Formula; Symmetry; System; Theory; Remark; Result
interstitially incorporated Ni in amorphous Zn2SiO4; -; charge state -1, EF at midgap, averaged over the lowest-energy site of each cell; HSE06 on r2SCAN geometries; "not checked against measurements; a learned potential made the glass"; E_sol vs. isolated Ni atom -0.49 eV
ZrN; Fm-3m, #225; S(i) center, energetically preferred kick-out site, S on the N site with the N atom pushed off-lattice, S coordinated by 6 Zr, H2S as S source, H2 as by-product; DFT (r2SCAN); "not checked against measurements; the lowest interstitial has a host atom off its site, which may take a high barrier to reach; in the undisturbed crystal it would dissolve less, bind to vacancies much more strongly and perhaps move faster; the small cell strains the interstitial, raising its energy"; "solution energy E_sol excluding zero-point energy 5.24 eV; solution energy E_sol including zero-point energy 5.18 eV"
amorphous GeS2 network; -; one CO2 molecule, deepest energy well in a single cell, centered 1.25 Å from the closest atom of the undisturbed matrix, with a closest contact of 3.12 Å between O and S; rev-vdW-DF2 on r2SCAN+rVV10 geometries; "not checked against measurements; a learned potential made the glass; a structure isn't fully relaxed"; gas insertion energy E_ins (w.r.t. the free gas, negative for binding) -0.27 eV
Re; P63/mmc, #194; bound vacancy–oxygen pair, O adjacent to 3 Re, relative to the vacancy-free host and O2 gas; RPBE on rescaled r2SCAN geometries; not checked against measurements; "solution energy E_sol excluding zero-point energy 1.50 eV; solution energy including r2SCAN zero-point energy 1.55 eV"
TaN; P-6m2, #187; In(Ta) center; optB86b-vdW on r2SCAN geometries; not checked against measurements; In impurity formation energy, referenced to bulk In and bulk Ta 5.23 eV
RuO2; P42/mnm; P trapped at a vacancy of O, P next to 3 O, host Ru displaced off the lattice sites, including the vacancy's formation, P taken from PH3 with release of H2, removed O referred to the pure element; r2SCAN+rVV10 on rescaled r2SCAN geometries; "not checked against measurements; run without spin, though r2SCAN would give the crystal moments"; "solution energy E_sol excluding zero-point energy 1.76 eV; solution energy including r2SCAN zero-point energy 1.63 eV"
Ta2AlC; P63/mmc, #194; In(i) center; RPBE on r2SCAN geometries; "not checked against measurements; it pushes an atom of Al off its site"; dissolution energy of In, referenced to bulk In 2.96 eV
an extra Ir atom in borosilicate glass with four B to 15 Si; -; charge 0, mean over cells' lowest sites; DFT (r2SCAN); "not checked against measurements; the glass is a bond-switching model"; "dissolution energy relative to bulk Ir 4.88 eV; E_sol vs. isolated Ir atom -2.22 eV"
Ni2Al3; P-3m1, #164; boron trapped by the nickel vacancy, B with 8 Al and 3 Ni neighbors, incl. vacancy formation, μ_B from α-rhombohedral B, μ_Ni from pure Ni; RPBE on rescaled r2SCAN geometries; not checked against measurements; solution energy E_sol excluding zero-point energy 2.52 eV
ZrB2; P6/mmm, #191; Rh(B) center, rich limits from the elemental reference phases or the onset of spontaneous vacancy formation, neglecting secondary compound phases; DFT (r2SCAN); "not checked against measurements; may not be converged with the cell's size"; "dissolution energy of Rh from bulk Rh (Zr-rich) 2.47 eV; dissolution energy of Rh from bulk Rh (B-rich) 4.07 eV"
TiAl; P4/mmm, #123; argon trapped by the aluminum vacancy, Ar neighbors: 4 Ti + 4 Al, incl. vacancy formation energy, μ(Ar) from Ar(g), μ(Al) from elemental Al; DFT (r2SCAN); "not checked against measurements; run without spin, though r2SCAN would give the crystal moments"; "solution energy E_sol excluding zero-point energy 6.95 eV; solution energy E_sol including zero-point energy 6.98 eV"
MoP; P-6m2, #187; fluorine trapped by the phosphorus vacancy, F coordination: 6 Mo + 1 P, incl. E_f of the P vacancy, μ_F from F2(g), μ_P from elemental P; RPBE on rescaled r2SCAN geometries; not checked against measurements; "solution energy E_sol excluding zero-point energy 1.28 eV; solution energy including r2SCAN zero-point energy 1.29 eV"
Ti3SiC2; P63/mmc, #194; hydrogen trapped by the titanium vacancy, most stable inequivalent Ti site, 3 Ti neighbours around H, a single Si moved off its own site onto an Ti site, including the vacancy formation energy, gaseous H2 as H source, Ti removed to elemental Ti; PBEsol on rescaled r2SCAN geometries; not checked against measurements; "solution energy E_sol excluding zero-point energy 4.12 eV; solution energy including r2SCAN zero-point energy 4.19 eV"
Nb2N; P-31m; Mn on Nb's site; optB86b-vdW on r2SCAN geometries; not checked against measurements; Mn impurity formation energy, referenced to bulk Mn and bulk Nb 1.68 eV
TiN; Fm-3m, #225; Ir(i) center; RPBE on r2SCAN geometries; not checked against measurements; dissolution energy of Ir, referenced to bulk Ir 10.08 eV
NbSi2; P6222; interstitial H, most stable site, H next to 2 Si and 2 Nb, H taken from H2 gas; DFT (r2SCAN); not checked against measurements; "solution energy E_sol excluding zero-point energy 0.78 eV; solution energy E_sol including zero-point energy 0.85 eV"